Ba3NiSb2O9 (P63/mmc): theory against experiment

Static dielectric constant
- calculated, r2SCAN+U and HSE06: 17.1
- expt.: 14 (ceramic, at 7.8 GHz)